First-principles data

formula & space group & method & remark & magnetic moment per atom [μ_B/atom] \\
\hline
rhombohedral Mg3Zn3N4 & R32 & HSE06 & - & 0.00 \\
tetragonal TaNbSe & P4/nmm & optB86b-vdW & - & 0.00 \\
hexagonal Ni6Si2B & P-62m & PBE & - & 0.00 \\
CsKCa2Bi2 & Pmn21 & r2SCAN+rVV10 & - & 0.00 \\
orthorhombic RbTl2TaS4 & Ama2 & r2SCAN & - & 0.00 \\
monoclinic Ca3Cr2O6 & C2/m & r2SCAN+U & the magnetic order is undecided & 0.00 \\
tetragonal BaXeF8 & I-4 & r2SCAN & - & 0.00 \\
trigonal Tl2ZrF6 & P-3m1 & r2SCAN & - & 0.00 \\
orthorhombic BaTiSeS2 & C2221 & HSE06 & - & 0.00 \\
tetragonal ZnBe4O5 & I-4 & r2SCAN & - & 0.00 \\
rhombohedral Cu3ZnAsO8 & R3m & r2SCAN & - & 0.00 \\
orthorhombic Na2SiN2 & Ibam & r2SCAN+rVV10 & - & 0.00 \\
tetragonal NiGe (nickel germanide) & P4/nmm & r2SCAN & - & 0.00 \\
tetragonal CaNi2Al2 & I4/mmm & r2SCAN & - & 0.00 \\
cubic CoS (cobalt(II) sulfide) & F-43m & r2SCANh & - & 0.00 \\
AcIr2BeB & Fdd2 & PBE & - & 0.00 \\